Simulation summary

Q: What does PBEsol give for Zn replacing Cu (Zn_Cu) (site 1 of 3) in tetragonal Sc2Cu4Ga3Al (space group P-4m2) (1 out of 16)?
A: The substitution energy is -0.09 eV.